Calculated properties

## the aqueous cleavage of the Ga-N bond of Ga(OH)2(H2O)-NHGa(OH)2(H2O) (a cluster model of GaN) by HO2⁻ (keeping its O-O bond), 3 further explicit waters, etchant at 1 mol/L, a path on which the metal first binds the new group
r2SCAN-D4/SMD//B3LYP-D4 results
remark: this method missed its lab check; the change with temperature is unreliable; the metal has fewer neighbors than in many solids, so may react far more easily than its film; the metal may hold too few waters; ωB97M-V's barriers on metals are below measured ones; forms with a further bridge, which can be much lower, were left out
log10 k (Eyring, per bond, k in s⁻¹, 80 °C, 1 M etchant): 3.0